Pd₂Bi in Cmc2₁, orthorhombic was studied in HSE06, where its E_f equals -0.44 eV/atom.